[transition-state theory on rev-vdW-DF2//r2SCAN+rVV10] bare Mo(110), H2 adsorbed on a full inhibitor layer of 1,3-dimethylimidazol-2-ylidene (bound by IMe → C5H7N2* + ½ H2; 2.6 per nm²), 1.54 nm² cell, gas at 10 Pa (remark: r2SCAN+rVV10 missed its lab check on layers' densities and losses): log10 of the fractional coverage of physisorbed or chemisorbed intact molecules in equilibrium with the gas at 250 °C, not counting reactions = -7.6
[transition-state theory on optB88-vdW//r2SCAN+rVV10] a-Si3N4 with 4.3 NH2/nm² and 4.3 NH/nm², 3-hexyne adsorbed, 1.16 nm² periodic slab, gas held at 10 Pa (remark: not checked against measurements; one patch of a glass that a learned potential made; the slab has a lower form): log10 of the fractional coverage of physisorbed or chemisorbed intact molecules in equilibrium with the gas at 250 °C, not counting reactions = -4.9
[transition-state theory on optB88-vdW//r2SCAN+rVV10] amorphous HfO2 with 6.7×10¹⁴ OH/cm², MoO2Cl2 adsorbed on a full inhibitor layer of acetylacetone (enol) (bound by Hacac + OH* → C5H7O2* + H2O; 3.3 per nm²), less one molecule per cell,, 1.19 nm² periodic slab, gas held at 10 Pa (remark: not checked against measurements; one patch of a glass that a learned potential made; with estimated vibrations): log10 of the fractional coverage of physisorbed or chemisorbed intact molecules in equilibrium with the gas at 400 °C, not counting reactions = -4.8
[transition-state theory on optB88-vdW//r2SCAN+rVV10] amorphous SiO2 with 4.1 OH per nm², 1-hexene adsorbed, 1.45 nm² cell, gas at 10 Pa (remark: not checked against measurements; one patch of a glass that a learned potential made; the slab has a lower form): log10 of the fractional coverage of physisorbed or chemisorbed intact molecules in equilibrium with the gas at 250 °C, not counting reactions = -4.6
[transition-state theory on r2SCAN+rVV10] amorphous Al2O3 with 7.2×10¹⁴ OH/cm², isopropoxodimethylaluminium adsorbed on a full inhibitor layer of (dimethylamino)trimethylsilane (bound by SiMe3(NMe2) + H* → SiC3H9* + C2H7N; 2.7 per nm²), 1.11 nm² periodic slab, gas held at 10 Pa (remark: not checked against measurements; one patch of a glass that a learned potential made; the slab has a lower form; with estimated vibrations): log10 of the fractional coverage of physisorbed or chemisorbed intact molecules in equilibrium with the gas at 250 °C, not counting reactions = -6.7
[transition-state theory on r2SCAN+rVV10] CoSi2(111) (bare, Si-Co-Si termination), HfCl4 adsorbed, 1.10 nm² periodic slab, gas held at 10 Pa (remark: not checked against measurements): log10 of the fractional coverage of physisorbed or chemisorbed intact molecules in equilibrium with the gas at 250 °C, not counting reactions = -2.8
[transition-state theory on r2SCAN+rVV10] amorphous WO3 with 4.1 OH/nm² (model of the native oxide on W), tricarbonyl(trimethylenemethane)ruthenium adsorbed on a full inhibitor layer of (dimethylamino)trimethylsilane (bound by SiMe3(NMe2) + H* → SiC3H9* + C2H7N; 2.7 per nm²), 1.46 nm² periodic slab, gas held at 10 Pa (remark: not checked against measurements; one patch of a glass that a learned potential made; with estimated vibrations): log10 of the fractional coverage of physisorbed or chemisorbed intact molecules in equilibrium with the gas at 250 °C, not counting reactions = -9.9
[transition-state theory on optB88-vdW//r2SCAN+rVV10] pristine TiN(100), bis(cyclopentadienyl)ruthenium adsorbed on a full inhibitor layer of 3-hexyne (bound by hexyne → C6H9* + ½ H2; 2.8 per nm²), less one molecule per cell,, 1.78 nm² periodic slab, gas held at 10 Pa (remark: not checked against measurements; with estimated vibrations): log10 of the fractional coverage of physisorbed or chemisorbed intact molecules in equilibrium with the gas at 250 °C, not counting reactions = -3.2
[transition-state theory on optB88-vdW//r2SCAN+rVV10] Ru (0001), bare, (cyclopentadienyl)tris(dimethylamido)hafnium adsorbed on a full inhibitor layer of acetylacetone (enol) (bound by Hacac → C5H7O2* + ½ H2; 2.5 per nm²), 1.57 nm² periodic slab, gas held at 10 Pa (remark: not checked against measurements; with estimated vibrations): log10 of the fractional coverage of physisorbed or chemisorbed intact molecules in equilibrium with the gas at 250 °C, not counting reactions = -4.5
[transition-state theory on optB88-vdW//r2SCAN+rVV10] W (110), bare, bis(tert-butylimido)bis(dimethylamido)molybdenum adsorbed on a full inhibitor layer of butanethiol (bound by BuSH → C4H9* + S* + ½ H2; 2.7 per nm²), 1.48 nm² periodic slab, gas held at 10 Pa (remark: not checked against measurements; the inhibitors move aside, over an unknown barrier; with estimated vibrations): log10 of the fractional coverage of physisorbed or chemisorbed intact molecules in equilibrium with the gas at 250 °C, not counting reactions = -5.8
[transition-state theory on optB88-vdW//r2SCAN+rVV10] Cu (111), bare, RuO4 adsorbed on a full inhibitor layer of HCOOH (bound by HCOOH → CHO2* + ½ H2; 6.7 per nm²), less one molecule per cell,, 1.48 nm² periodic slab, gas held at 10 Pa (remark: not checked against measurements; with estimated vibrations): log10 of the fractional coverage of physisorbed or chemisorbed intact molecules in equilibrium with the gas at 250 °C, not counting reactions = 0.0
[transition-state theory on rev-vdW-DF2//r2SCAN+rVV10] amorphous MoO3 with 4.1 OH/nm² (model of the native oxide on Mo), tetrakis(dimethylamido)hafnium adsorbed, 1.46 nm² periodic slab, gas held at 10 Pa (remark: not checked against measurements; an electron probably moves on adsorption; one patch of a glass that a learned potential made): log10 of the fractional coverage of physisorbed or chemisorbed intact molecules in equilibrium with the gas at 250 °C, not counting reactions = -0.3